monoclinic Y<sub>2</sub>Ge<sub>3</sub>Si<sub>2</sub> (space group C2/m, No. 12) was studied in PET-OMat-S (machine-learned potential), where its V/N equals 20.2 Å³ per atom.